rhombohedral SrAl2SnO6 [R32] | AM05 | computed direct band gap 0.624 eV
rhombohedral CdPtCl6 [R-3m] | LDA (VWN) | computed direct band gap 1.622 eV
tetragonal TiOCl2 [P4/mmm] | HSE06 | computed direct band gap 2.601 eV
tetragonal LaYAl2O6 [P4/mmm] | PBEsol | computed direct band gap 3.163 eV
trigonal ScGe2SbTe5 [P3m1], P = 2 GPa | rev-vdW-DF2 | computed direct band gap 0.295 eV
monoclinic HfZr2TiO8 [Pm] | LDA | computed direct band gap 3.592 eV
Al3P2Sb [P3m1] | PBE0 | computed direct band gap 2.024 eV
Ge2SbInTe5 [P3m1] | HSE06 | computed direct band gap 0.814 eV